DFT results

crystal	symmetry	case	functional	electron affinity (EA) [eV]
ZnMgS₂	P3m1, no. 156	(11-20) face, ZnMgS2-terminated, with ZnMgS2 beneath, from the bulk band edges	DFT-HSE06	3.20
ZrHg₃S₂Cl₆	P2₁/c, no. 14	(11-1) face, Hg-terminated, with Cl beneath, from the bulk band edges	DFT-HSE06	4.03